Q: What does r2SCAN meta-GGA give for Ti3Co13 (space group P-6m2) (at 16 GPa) (remark: doubtful)?
A: The density of states within about 0.4 eV of the Fermi level is 0.721 states/eV per atom, the spin polarisation near the Fermi level is -66.98 % and the largest spin moment on one atom is 1.863 μB.

Q: What does r2SCAN meta-GGA give for LiAgCu4Ga2S8 (space group Amm2) (+2% biaxial (010) strain at constant perpendicular cell length)?
A: The density of states within about 0.4 eV of the Fermi level is 0.672 states/eV per atom and the mean in-plane stress, positive in tension is 2.887 GPa.